First-principles data

Task: estimate the DFT-HSE06 result for In$_{5}$NAs$_{3}$Sb [R3m, No. 160].
Answer: density of states within about 0.4 eV of the Fermi level 0.061 states/eV per atom

Task: estimate the EV93 result for TiMoS$_{2}$Se$_{2}$ [P3m1, No. 156].
Answer: density of states within about 0.4 eV of the Fermi level 0.272 states/eV per atom